DFT results

NiSi2 (nickel disilicide) (space group Fm-3m, cubic), (110) slab, 9.6 Å thick film; MACE-MPA-0 (machine-learned potential); γ_surf: 1.17 J m⁻²